According to LAK on r2SCAN geometries, an O atom (bonded to 2 In and 1 Ga; to 2 In, 1 Ga and 1 Zn without the defect; 3.51 Å from the defect) at interstitial H (charge +1; as a hydroxyl; nearest metals Ga at 2.6 Å, Zn at 2.7 Å, In at 2.7 Å, In at 3.0 Å and In at 3.0 Å) in amorphous InGaZnO4 quenched at 270 K/ps (remark: such values missed their lab check; a learned potential made the glass; includes a lasting rearrangement of the glass) has a quadrupole coupling C_Q of ¹⁷O of 3.91 MHz. At the transition-state theory on r2SCAN+rVV10 level, the reaction O-H* + Mo(C6H6)2 → O-Mo(C6H6)(C6H6·H)* at a full inhibitor layer of (dimethylamino)trimethylsilane (bound by SiMe3(NMe2) + H* → SiC3H9* + C2H7N; 2.8 per nm²) on non-crystalline SiO2 with 4.1 surface OH groups per square nanometer (1.45 nm² periodic slab, gas held at 10 Pa) (remark: not checked against measurements; a spectator ligand has slipped on or left its metal; a structure isn't fully relaxed; one patch of a glass that a learned potential made; the product can fall back, so it assumes a further step that takes 1 s; the slab has a lower form; with estimated vibrations) shows a log10 of the net rate per site in s⁻¹, ignoring competing reactions (150 °C) of -34.5, a log10 of the net rate per site in s⁻¹, ignoring competing reactions (250 °C) of -30.5 and a log10 of the net rate per site in s⁻¹, ignoring competing reactions (350 °C) of -27.9. According to r2SCAN-D4//ωB97X-D3(BJ), the gas-phase dissociative electron attachment e⁻ + InHEt → InEt + H⁻ (remark: not checked against measurements) has a thermochemical threshold energy at 0 K of 0.90 eV. According to ωB97X-D3(BJ), gaseous SiH3O⁺ (singlet, rearranged, cation of: siloxy radical) has a zero-point energy of 0.824 eV, a lowest harmonic wavenumber of 568 cm-1 and a highest harmonic wavenumber of 3836 cm-1. At the HSE06 level, the Mo_i defect in monoclinic HfO2 (lowest-energy configuration for each charge state) (remark: the spin is unsure; not checked against measurements) shows a relaxation volume (charge 0) of 14.5 Å³, a slope of the formation energy with tensile biaxial strain in the (001) plane (charge 0) of -76 meV/% and a slope of the formation energy with tensile strain under uniaxial stress along [100] (charge 0) of -76 meV/%. At the r2SCAN+rVV10 level, one calcium atom on an unsupported 1H-WS2 monolayer with a pair of sulfur vacancies stacked directly above one another in the two faces (at the saddle point for penetration through the sheet) shows a deformation energy of the sheet of 6.00 eV. At the ωB97M-V//r2SCAN+rVV10 level, the reaction N-H* + HfCl4 → N-HfCl3* + HCl at a full inhibitor layer of acetylacetone (enol) (bound by Hacac + NH2* → C5H7O2* + NH3; 3.4 per nm²) on NH2/NH-terminated amorphous Si3N4 (4.3 NH2/nm², 4.3 NH/nm²) (1.16 nm² supercell) (remark: not checked against measurements; its edge-sharing tetrahedra may be unusually reactive; one patch of a glass that a learned potential made; the slab has a lower form) shows a reaction energy (from the separated reactants to the separated products) of 0.99 eV. At the HSE06 on r2SCAN geometries level, an In atom (bonded to 5 O at 2.08 to 2.23 Å) (the higher in coupling of 2 such) in amorphous In2O3 (defect-free, quenched sample 2) (remark: such values missed their lab check, which had only other elements; a learned potential made the glass) shows a quadrupole coupling C_Q of ¹¹⁵In of -147 MHz. According to ωB97X-D3(BJ), gaseous InBr3(thf)⁻ (doublet, anion of: tribromo(tetrahydrofuran)indium) has a zero-point energy of 3.304 eV. According to r2SCAN+rVV10, the reaction Si-O + H2O → Si-OH + H-O of one molecule with one Si-O bond in amorphous SiO2 with one OH group to six Si (modelled as Si36O75H6) (at one 1.61 Å bond picked as typical, with the attacked Si bonded to 4 O, and the leaving O to 2 Si at an angle of 171° to the bond, at the transition state) (remark: the glass is a bond-switching model) has a Bader charge of the attacked Si of 3.26 e, a Bader charge of the leaving O of -1.51 e, a Bader charge of the molecule's O of -1.39 e and a Bader charge of the transferred H of 0.66 e. At the r2SCAN+rVV10 level, the reaction O-H* + MoCl5 → O-MoCl4* + HCl on W native oxide, modeled as a-WO3 with 4.1 OH/nm² (1.46 nm² supercell) (remark: one patch of a glass that a learned potential made) shows a length of the new Mo-O bond in the product of 1.98 Å. At the vdW-DF2 level, Hf(OtBu)4 adsorbed on TiN(111), with a full layer of O in the places of the next N, and H on one O in three (adsorbed without dissociation, 0.62/nm²) (remark: an idealized termination; at best metastable, as a reacted form is lower in r2SCAN+rVV10) shows a shortest bond from adsorbate Hf to surface O of 2.66 Å. At the harmonic transition-state theory on r2SCAN+rVV10//rev-vdW-DF2 level, dissociation of adsorbed AlH2(acac) into adsorbed AlH2 and adsorbed acetylacetonate on the (0001) surface of Ru (acac: acetylacetonate) (remark: the same calculation in rev-vdW-DF2 missed its lab check on barriers) shows a log10 of the forward rate constant in s⁻¹ (200 °C) of -5.8, a log10 of the forward rate constant in s⁻¹ (300 °C) of -2.6, a log10 of the forward rate constant in s⁻¹ (400 °C) of -0.4, a log10 of the backward rate constant in s⁻¹ (300 °C, per site at unit coverages) of 7.8 and a log10 of the reaction probability per collision from the gas (300 °C) of 0.0. According to a collision-limit estimate on ωB97M-V//PBE0-D3(BJ), the gas-phase reaction GeMe3(NH2) → GeMe2(NH2) + Me (remark: not checked against measurements) has a log10 of an upper bound on the high-pressure rate constant in s⁻¹ (200 °C) of -17.6, a log10 of an upper bound on the high-pressure rate constant in s⁻¹ (300 °C) of -11.4 and a log10 of an upper bound on the high-pressure rate constant in s⁻¹ (400 °C) of -7.0. According to r2SCAN, an O atom (bonded to 3 Ga; 2.75 Å from the defect) (the lower in shift of 2 such) at an O vacancy holding one H (charge -1; as H on metal; the missing O was bonded to 3 Ga; nearest metals Ga at 1.6 Å, In at 1.8 Å, Ga at 2.1 Å, Ga at 3.1 Å and Ga at 3.4 Å) in amorphous In-Ga oxide (In:Ga = 1:5) (remark: not checked against measurements; a learned potential made the glass; metals trap two of the electrons, and in HSE06 such forms are almost never as stable as charge +1; without the cell's charged background, about 0.2 eV higher per unit of positive charge; with the core hole its sign may differ) has an initial-state O 1s binding-energy shift (relative to its element's mean in the defect-free film) of -0.21 eV and an initial-state O 1s binding-energy shift (relative to the same atom without the defect) of -0.32 eV. At the HSE06 level, an adatom of H on free-standing monolayer MoS2 (2H) under 4% biaxial tension shows a most stable charge with Fermi level in mid gap of 1 e, a highest stable charge of 1 e and a lowest stable charge of 0.00 e. At the ωB97M-V//ωB97X-D3(BJ) level, the gas-phase dissociation GeH(vinyl)⁻ → Ge(vinyl)⁻ + H (remark: not checked against measurements) shows a dissociation energy at 0 K of 2.88 eV. At the HSE06 on r2SCAN geometries level, the C vacancy at the C core of the Lomer edge dislocation in SiC in F-43m (Burgers vector 1/2⟨110⟩, line along ⟨110⟩, glide plane (001), core structure: 5/7 ring, one defect per 12.3 Å of line) (remark: not checked against measurements; the crystal between the cell's cores is strongly sheared) shows a transition level above the bulk valence band (+1/0, in the bulk) of 1.82 eV. According to r2SCAN, H_i-O_F in cubic CaF2 (calcium fluoride) in Fm-3m (lowest-energy configuration for each charge state) (remark: not checked against measurements) has a relaxation volume (charge 0) of 4.2 Å³, a slope of the formation energy with tensile biaxial strain in the (001) plane (charge 0) of -34 meV/%, a slope of the formation energy with tensile strain under uniaxial stress along [110] (charge 0, minimum over orientations) of -21 meV/% and a slope of the formation energy with tensile strain under uniaxial stress along [110] (charge 0, maximum over orientations) of 3 meV/%. According to HSE06-D3(BJ)//r2SCAN+rVV10, SnCl4 adsorbed on non-crystalline Al2O3 with 7.2 surface OH groups per square nanometer (1.11 nm² supercell) (remark: not checked against measurements; one patch of a glass that a learned potential made; the slab has a lower form) has a molecular adsorption energy (negative if bound) of -1.65 eV. According to r2SCAN, a missing Ir atom in the fcc Ir(210) surface (unreconstructed surface) (remark: not checked against measurements; this ideal face wouldn't be stable in equilibrium) has a Vineyard attempt frequency (across [001]) of 4.2 THz and a magnitude of the saddle's imaginary frequency (across [001]) of 2.0 THz. At the HSE06-D3(BJ)//r2SCAN+rVV10 level, the reaction SiH2CH3* → SiH(CH3)* + H* (decomposition of an adsorbed fragment; the group's H moves to a surface Si atom that is bonded to its site, and its Si atom bonds to a surface Si atom that is bonded to its site) at neighbouring atoms of two dimers in one row (Si-SiH2CH3 and Si-H) on Si(001) 2×1 surface without co-adsorbates (2.36 nm² surface cell) (remark: not checked against measurements; a bare dimer is flat rather than buckled in some state) shows a reaction energy of -0.18 eV. According to r2SCAN on r2SCAN+rVV10 geometries, the reaction Si-C + HF → Si-F + H-C of one molecule with one Si-C bond in amorphous SiCN:H dielectric whose H atomic fraction is 39% (represented by Si36N22C28H54) (for cleavage of one typical Si–C bond of length 1.91 Å, Si center bound to 1 N and 3 C, departing C bound to 4 Si, angles at C of 99°, 102° and 108° to the bond) (remark: barely checked against measurements; the glass is a bond-switching model; probably about 0.2 eV too low, to judge by coupled cluster on molecules) has a transition-state energy (relative to the free gas and the empty glass) of 1.77 eV and an activation barrier (from the molecule's lowest state beside the bond) of 2.03 eV. According to transition-state theory on optB88-vdW//r2SCAN+rVV10, the reaction Hf(OiPr)4 → C12H27HfO4* + H* (by C-H scission; Hf(OiPr)4 = tetraisopropoxohafnium) at a full inhibitor layer of butanethiol (bound by BuSH → C4H9S* + ½ H2; 6.1 per nm²), less one molecule per cell, on bare Cu(111) slab (1.48 nm² periodic slab, gas held at 10 Pa) (remark: not checked against measurements; an unconfirmed saddle; with estimated vibrations) has a Arrhenius activation energy of the reaction from the adsorbed state (250 °C) of 1.73 eV, a log10 of the rate constant of the reaction from the adsorbed state in s⁻¹ (250 °C) of -4.7 and a log10 of the reaction probability per collision (250 °C) of -13.5.